Crystal & Case & Functional & Remark & Result \\
\hline
gaseous Al(nPr)Cl2 & name: dichloro(propyl)aluminium & B2GP-PLYP-D3(BJ)//ωB97X-D3(BJ) & - & vertical ionization energy 10.35 eV; adiabatic ionization energy (AIE) 9.33 eV \\
gaseous W(vinyl)Cl5 & name: pentachloro(vinyl)tungsten & B2GP-PLYP-D3(BJ)//ωB97X-D3(BJ) & not checked against measurements & vertical ionization energy 10.04 eV; adiabatic ionization energy (rearranged cation) 7.61 eV; VEA 3.34 eV; adiabatic electron affinity E$_{ea}$ 3.68 eV; vertical electron detachment energy of the anion 3.79 eV \\
gaseous N2H & name: diazenyl radical & CCSD(T)//ωB97X-D3(BJ) & not checked against measurements; the neutral has a lower form & vertical ionization energy 9.13 eV; AEA to a weakly bound anionic complex of fragments 1.17 eV \\
gaseous Fe(acac) & name: (acetylacetonato)iron & PBE0-D3(BJ)//ωB97X-D3(BJ) & not checked against measurements; a ground state's spin is unsure & vertical ionization energy 6.54 eV; adiabatic ionization energy (AIE) 6.18 eV; adiabatic electron affinity E$_{ea}$ 0.49 eV \\
gaseous BMe2Cl & name: chlorodimethylborane & CCSD(T)//ωB97X-D3(BJ) & - & vertical ionization energy 10.88 eV; adiabatic ionization energy (AIE) 10.41 eV \\
gaseous CO(OH)2 & name: carbonic acid & PBE0-D3(BJ)//ωB97X-D3(BJ) & - & vertical ionization energy 11.46 eV; adiabatic ionization energy (AIE) 10.95 eV \\
gaseous AlBrI & name: bromoiodoaluminium & ωB97M-V//ωB97X-D3(BJ) & not checked against measurements & vertical ionization energy 8.15 eV; VEA 2.03 eV; adiabatic electron affinity E$_{ea}$ 2.68 eV; vertical electron detachment energy of the anion 3.09 eV \\
gaseous NiHI & name: hydridoiodonickel & r²SCAN-D4//ωB97X-D3(BJ) & not checked against measurements; an electronic state is unsure & vertical ionization energy 9.44 eV; adiabatic ionization energy (rearranged cation) 8.60 eV; adiabatic electron affinity E$_{ea}$ 2.45 eV \\